{"formula": "In-Zn-O in the amorphous phase (In:Zn at. ratio 1:2)", "case": "In atom (neighbours O at 2.10, 2.17, 2.21, 2.23, 2.28 and 2.31 Å; H at 2.30 Å; nearest metal Zn at 3.03 Å; 2.3 Å from the defect) at interstitial H (charge 0; as H on metal; nearest metals Zn at 1.7 Å, Zn at 1.8 Å, In at 2.3 Å, In at 2.7 Å and Zn at 3.5 Å)", "xc": "LAK on r²SCAN geometries", "remark": "a learned potential made the glass; the isotropic part lacks core polarization; this form is never the stable one in HSE06", "isotropic hyperfine interaction with the indium-115 nucleus [MHz]": -79.0, "principal hyperfine parameter Aii of ¹¹⁵In (smallest in magnitude) [MHz]": -75.0, "¹¹⁵In hyperfine coupling tensor principal component (intermediate in magnitude) [MHz]": -81.0, "principal value of A(¹¹⁵In) with the largest magnitude [MHz]": -83.0}
{"formula": "H2O adsorbed on the clean IrO2(110) surface", "case": "non-dissociative adsorption, θ = 0.83 nm⁻²", "xc": "vdW-DF2", "remark": "the thin slab distorts", "minimum O-Ir distance between adsorbate O and surface Ir [Å]": 2.19}
{"formula": "GaMe3 adsorbed on amorphous InGaZnO4 with 6.9 OH per nm²", "case": "coverage 0.86 per nm², reacted: split into GaC2H6 (on O) and CH3 (on Ga), 1 Ga-C bond opened", "xc": "rev-vdW-DF2//r²SCAN+rVV10", "remark": "not checked against measurements; one small patch, and a learned potential made the glass; the surface is metastable, as it has a lower form; other products may be lower", "energy change on reactive adsorption of the gas-phase molecule (negative if exothermic) [eV]": -1.84}
{"formula": "aqueous oxidation of the Si-Si bond of SiH-Si across the dimer of a nine-atom cage cut from Si(100) and capped with H (a cluster model of silicon) by HO2⁻", "case": "explicit solvation by 3 extra waters, 1 molar etchant, oxidation in more than one elementary step", "xc": "LC-ωPBE-D3(BJ)/SMD//B3LYP-D4", "remark": "this method missed its lab check; the change with temperature is unreliable", "base-10 logarithm of the per-bond Eyring rate in s⁻¹ at 80 °C and an etchant concentration of 1 mol L⁻¹": 1.2}
{"formula": "amorphous Ga2O3", "case": "O atom (bonded to 3 Ga; 3.54 Å from the defect) at an O vacancy (charge +2; the missing O was bonded to 3 Ga; nearest metals Ga at 2.0 Å, Ga at 2.1 Å, Ga at 2.7 Å, Ga at 3.0 Å and Ga at 3.0 Å)", "xc": "LAK on r²SCAN geometries", "remark": "such values missed their lab check; a learned potential made the glass", "¹⁷O NMR quadrupolar coupling parameter C_Q [MHz]": 5.54}
{"formula": "β-Si3N4", "sg": "#176", "case": "B-B pair (B_{Si}–B_{Si}), ground-state configuration in each charge state", "xc": "DD-r²SCAN", "remark": "not checked against measurements", "relaxation volume (charge state -1, electron reservoir at the VBM) [Å^3]": -12.9, "defect relaxation volume in charge state -1 at EF = E_CBM [Å^3]": -15.1}
{"formula": "the aqueous cleavage of the Si-O bond of Si(OH)2F-OSiH3 (a cluster model of SiO2) by water (helped by H2PO4⁻)", "case": "3 further explicit waters, etchant at 1 mol/L, associative path", "xc": "LC-ωPBE-D3(BJ)/SMD//B3LYP-D4", "remark": "this method missed its lab check; in ωB97M-V/SMD it lies below a neighboring minimum, so is no barrier from that side", "free energy of the hydrogen-transfer transition state TS2 with respect to the isolated reactants at 25 °C [kJ/mol]": 28.1}
{"formula": "Ga on In's site with added H near the interface of amorphous Al2O3 on bixbyite In2O3(001)", "case": "3.7 Å into the bixbyite In2O3 from interface 1", "xc": "hybrid DFT (HSE06)", "remark": "one site in one model", "total spin magnetization in charge state +1 [μB]": 0.00}